Computed values

| formula | symmetry | method | hole conductivity effective mass (directional harmonic mean) [m0] |
|---|---|---|---|
| Sc<sub>3</sub>InS<sub>6</sub> | R3, No. 146 | PBEsol | 0.464 |